Simulation summary

crystal	case	functional	remark	thermodynamic charge-state transition energy (+1/0) from the valence band top of In0.5Ga0.5As [eV]	trap depth below the In0.5Ga0.5As conduction band edge, +1/0 transition [eV]	(+1/0) charge transition level above the VBM of amorphous Al2O3 [eV]	EC − Et (+1/0, a-Al2O3) [eV]
oxygen vacancy (V_O) in the vicinity of the Al2O3/In0.5Ga0.5As(110) interface	0.3 Å into the amorphous Al2O3 from interface 1, the upper (110) face of In0.5Ga0.5As against Al2O3, at a site bonded to 2 Al + 1 Ga	hybrid DFT (HSE06)	one site in one model; one charge is only metastable; includes a wider rearrangement of the stack; the carrier is trapped on other atoms nearby; not converged with the cell's size; this method missed its lab check	-0.07	0.59	4.02	1.42